First-principles data

transition-state theory on RPBE//r²SCAN+rVV10 gives the etch step (*N)2(*NH)SiF + HF(g) → (*N)(*NH)SiF2 + *NH (HF breaking the Si-N back bond (to *N), with a neighbouring group of the surface as the proton's relay) on OH/NH-terminated β-Si3N4(0001) (6.0 OH/nm², 6.0 NH/nm²) (periodic slab with a lateral area of 1.50 nm²) (remark: r2SCAN+rVV10 missed its lab check on barriers; a higher saddle may lie on the way; a lower path may exist; the surface is metastable, as it has a lower form) a log10 reaction rate (s⁻¹ per free site, from gas, 1 Torr, 25 °C) of -36.4, a log10 reaction rate (s⁻¹ per free site, from gas, 1 Torr, 250 °C) of -19.6, a log10 reaction rate (s⁻¹ per free site, from gas, 1 Torr, 600 °C) of -10.6, a log10 of the rate constant in s⁻¹ for passage from the adsorbed state through the TS at 25 °C of -30.9 and a log10 of the rate constant in s⁻¹ for passage from the adsorbed state through the TS at 250 °C of -12.2.

transition-state theory on rev-vdW-DF2//r²SCAN+rVV10 gives the reaction O-SiH3* + MeNH2 → O-SiH2(NHMe)* + H2 (co-reactant's ligand exchange; following O-H* + SiH3(NiPr2) → O-SiH3* + HNiPr2; the grafted Si is bonded to one O of the surface) on α-cristobalite SiO2(101) with 4.9 single silanols per nm² (1.63 nm² cell) (remark: r2SCAN+rVV10 missed its lab check on barriers; a higher saddle may lie on the way) a log10 reaction rate (s⁻¹ per free site, from the gas, 1 Torr, 100 °C) of -5.5, a log10 reaction rate (s⁻¹ per free site, from the gas, 1 Torr, 200 °C) of -4.5, a log10 reaction rate (s⁻¹ per free site, from the gas, 1 Torr, 300 °C) of -3.8, a log10 reaction rate (s⁻¹ per free site, from the gas, 1 Torr, 400 °C) of -3.4, a lg(k/s⁻¹) for passage over the barrier from the adsorbed state at 100 °C of -5.5 and a lg(k/s⁻¹) for passage over the barrier from the adsorbed state at 200 °C of -2.2.

transition-state theory on rev-vdW-DF2//r²SCAN+rVV10 gives the etch step (*Ge)SiH3 + H2O(g) → *GeH + SiH3(OH)(g) (H2O breaking the last Si-Ge back bond) on slab of Ge(111) whose top-layer atoms are each capped with one H (periodic slab with a lateral area of 1.25 nm²) (remark: r2SCAN+rVV10 missed its lab check on barriers) a log10 reaction rate (s⁻¹ per free site, from gas, 1 Torr, 25 °C) of -15.6, a log10 reaction rate (s⁻¹ per free site, from gas, 1 Torr, 250 °C) of -8.4 and a log10 reaction rate (s⁻¹ per free site, from gas, 1 Torr, 600 °C) of -4.5.

transition-state theory on RPBE//r²SCAN+rVV10 gives the reaction Ga(CH3)3(g) + H* → Ga(CH3)2* + CH4(g) (exchange with a surface group; the two bonds swap partners) at a surface Si atom on H-passivated Si(111) (1.15 nm² slab cell) (remark: not checked against measurements) a base-10 logarithm of the per-site rate (s⁻¹, per free site) of barrier crossing from the gas at 1 Torr and 400 °C of -12.4, a base-10 logarithm of the per-site rate (s⁻¹, per free site) of barrier crossing from the gas at 1 Torr and 600 °C of -9.5, a base-10 logarithm of the per-site rate (s⁻¹, per free site) of barrier crossing from the gas at 1 Torr and 800 °C of -7.6 and a base-10 logarithm of the per-site rate (s⁻¹, per free site) of barrier crossing from the gas at 1 Torr and 1000 °C of -6.3.